Simulation summary

r2SCAN meta-GGA gives Ni2Pt9CuZn3Al (Pmmm, no. 47) a net moment of 0.0 μB per atom. optB86b-vdW gives InSi4S (R-3m, no. 166) a net moment of 0.0 μB per atom. HSE06 hybrid DFT gives Al8C3N4 (Cm, no. 8) a computed least direct gap of 3.03 eV. r2SCAN meta-GGA predicts that the (10-2) face of CuNi2Se6 (P21/c, no. 14) has an adsorption energy of H by r2SCAN of 0.31 eV, an adsorption energy of CO by r2SCAN of -0.81 eV and an adsorption energy of H less that of CO by r2SCAN of 1.13 eV. r2SCAN meta-GGA gives NaY4Th3As6Te2 (R-3m) a computed band gap of 0.0 eV. HSE06 hybrid DFT gives Mg4InPTe4 (Cmc21, no. 36) an energy of formation of -0.9 eV per atom. r2SCAN+rVV10 gives ScAl2AsTe3 (P3m1) a bulk modulus of 38 GPa. HSE06 hybrid DFT gives Na2AgMoCl6 (P-31c, no. 163) a computed band gap of 3.7 eV.